{"compound": "MoOCl2(ads) → MoCl2(ads) + O(ads) on the Mo(111) surface", "method": "RPBE//rev-vdW-DF2", "remark": "this method puts whole depositions too far uphill", "reaction energy relative to isolated adsorbed species, without coadsorbate interactions [eV]": 0.08}